Ni8As2P [C2/m], +0.8% biaxial strain in the (001) plane by r²SCAN → volume per atom 11.4 Å3/atom